First-principles data

According to DFT-r2SCAN, K3CrGe2O7 (C2/c) has a magnetization M of 0.00 μB per atom. At the DFT (LDA) level, CrVO3 (R3c) (+3% shear strain between [1-100] and [11-20]) shows a magnetization M of 0.20 μB per atom. According to DFT-PBE, stannite Cu2MnSnSe4 (I-42m) (+5.4% shear strain between [001] and [100]) has a magnetization M of 0.59 μB per atom. According to DFT-r2SCAN, Mn2PCl (R3m) has a magnetization M of 0.00 μB per atom. At the WC level, AgCo2Ni (P4mm) shows a magnetization M of 0.97 μB per atom. According to DFT-PBE, orthorhombic MnFe2Pt3Ni6 (Pmm2, orthorhombic) ([001], [100] shear strain component = +4.5%) has a magnetization M of 1.21 μB per atom. At the DFT-PBE level, TiCo6Ge3Si3 (P3m1) (-2% biaxial strain in the (0001) plane) shows a magnetization M of 0.05 μB per atom. At the DFT-r2SCAN level, Fe2Co2Ni (R3m) shows a magnetization M of 1.97 μB per atom. According to RPBE, tetragonal MnCo4Ni3 (P-4m2, tetragonal) (under biaxial strain of +1.6% in the (100) plane) has a magnetization M of 1.40 μB per atom. At the DFT-PBEsol level, L12 MnNi3 (Pm-3m, cubic) (under biaxial strain of +1% in the (111) plane) shows a magnetization M of 1.15 μB per atom. When unstrained MnNi3 (Cu3Au type, Pm-3m) is measured, the saturation moment per atom is 1.1 μB (0 K, ordered). According to WC, KCrS2 (R-3m) (spins ferromagnetic) has a magnetization M of 0.75 μB per atom. At the DFT-PBE level, tetragonal MnFeCo6 (P4/mmm, tetragonal) (under an applied pressure of 3 GPa) shows a magnetization M of 1.16 μB per atom.